formula & case & method & remark & result \\
\hline
interstitial O at the Σ5 (310)[001] symmetric tilt grain boundary in θ-CuAl2 & most stable site, one solute atom per 0.91 nm² & r2SCAN & - & d$_{min}$(O-Al) at the O solute 1.91 angstrom; Bader charge of the O solute -1.89 e; oxygen solute atomic volume from Voronoi analysis 10.6 Å3 \\
O interstitial at the Σ3 (112)[1-10] symmetric tilt grain boundary in CsCl-type IrAl & solute at its minimum-energy site, area per solute 0.88 nm² & r2SCAN & - & d$_{min}$(O-Al) at the O solute 1.78 angstrom; d$_{min}$(O-Ir) at the O solute 2.11 angstrom; Bader charge of the O solute -1.69 e; oxygen solute atomic volume from Voronoi analysis 9.4 Å3 \\
interstitial O at the coincidence interface of NiAl(110) with Ru(0001) & most stable site, one solute atom per 0.93 nm², matched at 8:15 surface cells, rotated by 30°, Ru strained by -0.2% and -2.2% & r2SCAN & an idealized interface, with no sites tried inside the Ru & d$_{min}$(O-Al) at the O solute 1.80 angstrom; d$_{min}$(O-Ni) at the O solute 1.90 angstrom; Bader charge of the O solute -1.59 e; oxygen solute atomic volume from Voronoi analysis 8.9 Å3 \\
interstitial O at the metastable form of the coincidence interface of RuAl(110) with O-terminated α-quartz SiO2(0001) & optimal segregation site, A = 1.26 nm² per solute, coincidence lattice of 10:6 surface meshes, azimuthal rotation 0°, SiO$_{2}$ strained by 1.1% and -1% & r2SCAN & an idealized interface, with no sites tried inside the SiO2; the partner has distorted; the clean interface may be only metastable; may not be fully relaxed; the host has moments that may be an artifact; the interface was relaxed in a higher electronic state & d$_{min}$(O-Al) at the O solute 1.74 angstrom; d$_{min}$(O-Ru) at the O solute 2.19 angstrom; Bader charge of the O solute -1.55 e; oxygen solute atomic volume from Voronoi analysis 14.1 Å3 \\
O interstitial at the Σ3 (111)[1-10] symmetric tilt grain boundary in CsCl-type RhAl & solute at its minimum-energy site, area per solute 0.61 nm² & r2SCAN & - & d$_{min}$(O-Al) at the O solute 1.76 angstrom; d$_{min}$(O-Rh) at the O solute 2.42 angstrom; oxygen solute atomic volume from Voronoi analysis 11.2 Å3 \\
interstitial O at the coincidence interface of RuAl(110) with N-terminated TiN(111) & most stable site, one solute atom per 1.64 nm², matched at 13:21 surface cells, rotated by 11.3°, TiN strained by 1.7% and -1.2% & r2SCAN & an idealized interface, with no sites tried inside the TiN & d$_{min}$(O-Al) at the O solute 1.77 angstrom; d$_{min}$(O-Ru) at the O solute 2.03 angstrom; Bader charge of the O solute -1.45 e; oxygen solute atomic volume from Voronoi analysis 8.8 Å3 \\
Σ5 (210)[001] symmetric tilt grain boundary in CsCl-type NiAl containing interstitial O & solute at its minimum-energy site, area per solute 0.73 nm² & r2SCAN & - & d$_{min}$(O-Al) at the O solute 1.87 angstrom; d$_{min}$(O-Ni) at the O solute 2.47 angstrom; Bader charge of the O solute -1.87 e; oxygen solute atomic volume from Voronoi analysis 9.6 Å3 \\
O at the coincidence interface of Cu(111) with Al-terminated α-Al2O3(0001) & most stable site, one solute atom per 0.72 nm², matched at 13:4 surface cells, rotated by 13.9°, Al2O3 strained by -4.2% and -4.2% & r2SCAN & an idealized interface, with no sites tried inside the Al2O3 & d$_{min}$(O-Al) at the O solute 1.74 angstrom; d$_{min}$(O-Cu) at the O solute 1.94 angstrom; Bader charge of the O solute -1.37 e; oxygen solute atomic volume from Voronoi analysis 10.1 Å3 \\
Σ5 (310)[001] symmetric tilt grain boundary in CsCl-type RuAl containing interstitial O & solute at its minimum-energy site, area per solute 0.84 nm² & r2SCAN & - & d$_{min}$(O-Al) at the O solute 1.77 angstrom; d$_{min}$(O-Ru) at the O solute 2.24 angstrom; Bader charge of the O solute -1.71 e; oxygen solute atomic volume from Voronoi analysis 10.2 Å3 \\